Simulation summary

At the r²SCAN+rVV10 level, AgCeTeSe (space group R-3m, no. 166) shows an electron effective mass of 20.00 m_e.
According to r2SCAN, OsVLiGe (space group F-43m, no. 216) has an electron effective mass of 0.64 m_e.
According to r2SCAN, NdBiP2O8 (space group I-4m2, no. 119) has an electron effective mass of 1.40 m_e.
According to r2SCAN, K4YPu3O12 (space group I4/mmm) has an electron effective mass of 6.00 m_e.
At the r²SCAN+rVV10 level, Na8OBr3Cl3 (space group R-3m) shows an electron effective mass of 0.48 m_e.
According to r²SCAN+rVV10, GdPSeS3 (space group P-1, no. 2) has an electron effective mass of 1.20 m_e.
According to r2SCAN, PrZn3As3 (space group P63/mmc) has an electron effective mass of 0.44 m_e.
At the r²SCAN+rVV10 level, Sn3PoS8 (space group R-3m, no. 166) shows an electron effective mass of 0.46 m_e.
At the r2SCAN level, NaBaAgGeS4 (space group I-4) shows an electron effective mass of 0.61 m_e.
At the r2SCAN level, Fr3NaO8 (space group I-42m, no. 121) shows an electron effective mass of 13.00 m_e.
According to r²SCAN+rVV10, C10H10CdCl2N2S2 (space group C2/c) has an electron effective mass of 4.10 m_e.
At the r²SCAN+rVV10 level, C14H14O3P2S (space group P-1, no. 2) shows an electron effective mass of 2.30 m_e.
At the r2SCAN level, potassium gadolinium double tungstate (space group C2/c, no. 15) shows an electron effective mass of 4.20 m_e.
At the r2SCAN level, LuTaO4 (space group P21/c) shows an electron effective mass of 1.90 m_e.
According to r²SCAN+U, SnFeMgF6 (space group C2, no. 5) has an electron effective mass of 0.70 m_e.
At the r2SCAN level, zinc orthoarsenate (space group P21/c, no. 14) shows an electron effective mass of 0.36 m_e.